Simulation summary

## clean (0001) facet of Ru, bis(ethylcyclopentadienyl)ruthenium adsorbed on a full inhibitor layer of acetylacetone (enol) (bound by Hacac → C5H7O2* + ½ H2; 2.5 per nm²), less one molecule per cell,, 1.57 nm² slab cell, gas phase at 10 Pa
transition-state theory on rev-vdW-DF2//r²SCAN+rVV10 results
remark: not checked against measurements; with estimated vibrations
log10 of the equilibrium fractional coverage by the intact molecule, ignoring reactions (250 °C): -6.3

## OH-terminated amorphous SiO₂ (4.1 OH nm⁻²), MoCl5 adsorbed on a full inhibitor layer of pinacolborane (bound by HBpin + H* → BC6H12O2* + H2; 2.8 per nm²), 1.45 nm² slab cell, gas phase at 10 Pa
transition-state theory on rev-vdW-DF2//r²SCAN+rVV10 results
remark: not checked against measurements; one patch of a glass that a learned potential made; the reference layer relaxed to a lower form; the slab has a lower form; with estimated vibrations
log10 of the equilibrium fractional coverage by the intact molecule, ignoring reactions (400 °C): -9.2